DFT results

When Pd5Ag [P4/mmm] is calculated with DFT (PBEsol), the density of states within about 0.4 eV of the Fermi level is 1.390 states/eV per atom. We ran HSE06 hybrid DFT on TaSiGe [P3112] and found that its density of states within about 0.4 eV of the Fermi level is 0.250 states/eV per atom, its shear modulus (Hill average) is 138.9 GPa, its Young's modulus (Hill average) is 333.1 GPa, its energy of mixing from TaSi2 and TaGe2 in the P6422 structure is 23.09 meV/atom, its Poisson's ratio (Hill average) is 0.199 and its longitudinal speed of sound in a polycrystal is 5.995 km/s. We ran DFT (PBEsol) on Pb_Sn in La2YSn [P4/mmm] (x_Pb = 12.5%) and found that its density of states within about 0.4 eV of the Fermi level is 1.190 states/eV per atom. We ran rev-vdW-DF2 on Ti3Sn [Pm-3m] and found that its density of states within about 0.4 eV of the Fermi level is 1.516 states/eV per atom. We ran DFT-LDA on Sb_Si (8-fold site) in Ru5Si3 [Pbam] (1/12 substitution) and found that its density of states within about 0.4 eV of the Fermi level is 0.786 states/eV per atom. When a neutral Ru vacancy in BaRuIrGe2 [I-4m2] (25-atom cell) is calculated with r2SCAN meta-GGA, the density of states within about 0.4 eV of the Fermi level is 0.414 states/eV per atom. We ran r2SCAN meta-GGA on Ta3Nb2W5 [P2/m] and found that its density of states within about 0.4 eV of the Fermi level is 0.765 states/eV per atom. We ran DFT-LDA on neutral Ca_Mg in CaMg2Zn9 [C2/m] (36 atoms/cell) and found that its density of states within about 0.4 eV of the Fermi level is 0.295 states/eV per atom. When Au5Ga2SnPb [Cm] is calculated with r2SCAN meta-GGA, the density of states within about 0.4 eV of the Fermi level is 0.331 states/eV per atom and the energy of mixing from Au5Ga2Sn2 and Au5Ga2Pb2 in the P-1 structure is 2.493 meV/atom. When a neutral Se vacancy (site 2 of 3) in LaY4Se5 [R-3m] (30-atom cell) is calculated with r2SCAN+SOC, the density of states within about 0.4 eV of the Fermi level is 0.521 states/eV per atom. We ran optB88-vdW on a vanadium dopant on a Pd site in B20 PdAl (x_V = 6.25%) and found that its density of states within about 0.4 eV of the Fermi level is 0.310 states/eV per atom, its spin polarisation near the Fermi level is 13.88 %, its net spin moment of the cell is 2.641 μB and its largest spin moment on one atom is 2.013 μB. We ran MS-PBEl on As_Si (site 2 of 2) in LaThPt4Si4 [C2/m] (1/12 substitution) and found that its density of states within about 0.4 eV of the Fermi level is 0.389 states/eV per atom. We ran vdW-DF-cx on NbRhCo2 [P4/mmm] (remark: doubtful: the cells may differ in a second way, such as a distortion that only some of them made, so their differences needn't come from the stated change) and found that its density of states within about 0.4 eV of the Fermi level is 0.983 states/eV per atom. When neutral v_Hf (site 3 of 3) in Hf3Zr2VN6 [P4mm] (48 atoms/cell) is calculated with MS0 (remark: not the ground state), the density of states within about 0.4 eV of the Fermi level is 0.284 states/eV per atom, the spin polarisation near the Fermi level is 21.84 % and the largest spin moment on one atom is 2.125 μB. We ran optB86b-vdW on Ti2NiPd [Cmmm] and found that its density of states within about 0.4 eV of the Fermi level is 1.272 states/eV per atom. We ran DFT (PBEsol) on neutral Ti_Rh in TiRhCu4 [F-43m] (24 atoms/cell) and found that its density of states within about 0.4 eV of the Fermi level is 0.802 states/eV per atom.